First-principles data

GaTe (R-3m, No. 166), on the lattice of GaSe by LDA => electronic DOS in a window of about ±0.2 eV centered on the Fermi energy 0.032 states/eV per atom
In4N2PAs (P3m1, No. 156) by HSE06 => electronic DOS in a window of about ±0.2 eV centered on the Fermi energy 0.076 states/eV per atom
TaAs (P-62m) by optB88-vdW => electronic DOS in a window of about ±0.2 eV centered on the Fermi energy 0.466 states/eV per atom
Zr3Ti3CoSe2 (P-62m) by LDA (VWN) => electronic DOS in a window of about ±0.2 eV centered on the Fermi energy 0.786 states/eV per atom
PbSn2Si (P3m1, No. 156), at 1.5 GPa by HSE06 => electronic DOS in a window of about ±0.2 eV centered on the Fermi energy 0.099 states/eV per atom
InCu4Lu (F-43m, No. 216) by rev-vdW-DF2+U => electronic DOS in a window of about ±0.2 eV centered on the Fermi energy 0.112 states/eV per atom
SnHgSe2 (P4/mmm, No. 123) by rVV10 => electronic DOS in a window of about ±0.2 eV centered on the Fermi energy 0.285 states/eV per atom, Fermi-surface average of vF 7.086 10⁵ m/s, Hill shear modulus 20.50 GPa, Young's modulus (Voigt–Reuss–Hill average) 54.38 GPa, elastic constant C11 77.73 GPa, elastic constant C12 46.51 GPa
Pt2Si (I4/mmm, No. 139) by PBEsol => electronic DOS in a window of about ±0.2 eV centered on the Fermi energy 0.250 states/eV per atom, Fermi-surface average of vF 10.52 10⁵ m/s, Drude ħω_p (rms average over x, y and z) 7.220 eV, basal-plane Drude plasma energy ħω_p 6.024 eV, Drude plasma frequency for light polarized along c 9.154 eV, ρ × λ (directional average) 10.92 10⁻¹⁶ Ω m²
InZnRh2 (P4/mmm, No. 123) by SCAN+rVV10 => electronic DOS in a window of about ±0.2 eV centered on the Fermi energy 0.299 states/eV per atom, Fermi-surface average of vF 6.691 10⁵ m/s
InAl3N3As (P3m1) by BEEF-vdW => electronic DOS in a window of about ±0.2 eV centered on the Fermi energy 0.133 states/eV per atom
RuMo (Pm-3m, No. 221), on the lattice of VRu by optB86b-vdW+SOC => electronic DOS in a window of about ±0.2 eV centered on the Fermi energy 1.889 states/eV per atom
La2CaTe3 (P-3m1, No. 164), +3.6% shear strain between [0001] and [1-100] by AM05 => electronic DOS in a window of about ±0.2 eV centered on the Fermi energy 0.436 states/eV per atom, energy relative to the unstrained structure 5.877 meV atom⁻¹, shear stress σs 1.600 GPa
CuPdHfY (F-43m, No. 216) by r2SCAN => electronic DOS in a window of about ±0.2 eV centered on the Fermi energy 0.685 states/eV per atom, Fermi-surface average of vF 3.905 10⁵ m/s, Drude ħω_p (rms average over x, y and z) 4.356 eV, ρ × λ (directional average) 12.71 10⁻¹⁶ Ω m²
ZnRhRuZr (Pmmm, No. 47) by PBEsol => electronic DOS in a window of about ±0.2 eV centered on the Fermi energy 0.583 states/eV per atom, Fermi-surface average of vF 3.864 10⁵ m/s, Hill shear modulus 77.19 GPa, Young's modulus (Voigt–Reuss–Hill average) 205.0 GPa, Drude ħω_p (rms average over x, y and z) 4.669 eV, ρ × λ (directional average) 11.56 10⁻¹⁶ Ω m²
Sn2Si3C4Ge (P3m1, No. 156), +1% uniaxial strain along [11-20] by HSE06 => electronic DOS in a window of about ±0.2 eV centered on the Fermi energy 0.079 states/eV per atom, energy relative to the unstrained structure 0.980 meV atom⁻¹, axial stress under uniaxial loading (tensile positive) 1.933 GPa
Sn3Ge2C (I-4m2), +2% uniaxial strain along [001] by PBEsol => electronic DOS in a window of about ±0.2 eV centered on the Fermi energy 0.184 states/eV per atom, energy relative to the unstrained structure 2.091 meV atom⁻¹, axial stress under uniaxial loading (tensile positive) 1.416 GPa